{"formula": "CaNiPdGeSi", "sg": "Pma2, No. 28", "case": "(2,2) superlattice", "xc": "MACE-MPA-0 (machine-learned potential)", "volume per atom [Å3/atom]": 17}